According to PET-OMat-S (machine-learned potential), cubic barium difluoride (Fm-3m, no. 225) ((110) biaxial strain, ε = -1.6%) has a total energy per atom referenced to zero strain of 3.097 meV atom⁻¹ and an average in-plane normal stress (+ tensile, − compressive) of -1.542 GPa.